Simulation summary

Task: estimate the r2SCAN on HSE06 geometries result for the $\mathrm{B_{Si}}$ defect in 4H-CSi (4H polytype, charge 0, spin 1/2, on the hexagonal site of Si, about Cs symmetry, nucleus: C with 1 B at 1.66 Å and 3 Si at 1.90 to 1.92 Å, 3.14 Å from the atom with the most spin).
Answer: local spin population from Voronoi analysis 0.035 electrons